Calculated properties

With r²SCAN shifted to the HSE06 gap, we obtain for K₂Li₂SeS in #99 a n(E ⊥ c) at 589 nm of 1.99 and a refractive index nc at 589 nm of 2.01.

With r²SCAN+rVV10, we obtain for Cs2ZnTeS in P21/m an E_f of -1.11 eV/atom.

Calculations on Ba₂CeThP₄ in #10 with r²SCAN+rVV10 yield an electric field gradient (EFG) Vzz at thorium nuclei of 11.3 ×10²¹ V/m², a quadrupole asymmetry parameter for thorium of 0.03, a Th quadrupolar coupling magnitude of 849 MHz and a highest pure quadrupole resonance frequency of thorium of 255 MHz.

Calculations on Ag₄SnF₁₀ in #87 with r²SCAN yield a local magnetic moment on Ag of 0.34 Bohr magnetons.

With r²SCAN+rVV10, we obtain for GaTi₄Te₈ in #216 a normalized first moment of the occupied Te 5s projected density of states about EF of -11.16 eV, a tellurium 5p occupation number per atom of 4.4 and a normalized first moment of the occupied Te 5p projected density of states about EF of -2.73 eV.

With r²SCAN, we obtain for Hf2Pt3Zn2 in C2/m a mean net atomic charge of Hf from Bader analysis of 1.89 e, a mean net atomic charge of Pt from Bader analysis of -1.39 e and a mean net atomic charge of Zn from Bader analysis of 0.19 e.

Calculations on Mg2Al in P-62m with r²SCAN yield a K0 of 51 GPa.

With r²SCAN, we obtain for calcium magnesium silicide in #189 a mh* (ab plane) of 0.70 m0 and an effective mass of holes in the c direction of 0.12 m0.

With r²SCAN+U shifted to the HSE06 gap, we obtain for K₄Co(PO₄)₂ in #12 a zero-frequency electronic refractive index of 1.60, an optical permittivity ε_opt of 2.57, a refractive index at a wavelength of 589 nm of 1.62, a long-wavelength refractive-index anisotropy of 0.039, a double refraction for 589 nm light of 0.042 and an Abbe value of 67.

With r²SCAN, we obtain for HoNi4Au in F-43m a K0 of 165 GPa.

Calculations on ScCoPtIn in F-43m with r²SCAN yield a size of the spin moment per cobalt atom with spin-orbit interaction included of 1.67 Bohr magnetons.

Calculations on Bi2MgS4 in R-3m with r²SCAN+rVV10 shifted to the HSE06 gap yield a zero-frequency electronic refractive index of 3.09, an optical permittivity ε_opt of 9.58, a refractive index at a wavelength of 589 nm of 3.53, a long-wavelength refractive-index anisotropy of 0.090, a double refraction for 589 nm light of 0.157 and an E_onset (direct absorption, α = 1/μm) of 2.31 eV.